Simulation summary

Ba1 La1 O6 Sr1 Ta1 (#8) by DFT-HSE06 => mean distance from Ba to its 5 nearest neighbours 2.738 Å, mean distance from Sr to its 5 nearest neighbours 2.594 Å